We ran HSE06 hybrid DFT on P substituting for C, plus added H, near the SiO2/4H-SiC(11-20) interface (2.1 Å deep in the 4H-SiC, measured from interface 1) (remark: one site in one model; this method missed its lab check) and found that its C-13 isotropic hyperfine constant (A_iso) on the maximum-spin atom, charge state -1 is 53.2 MHz.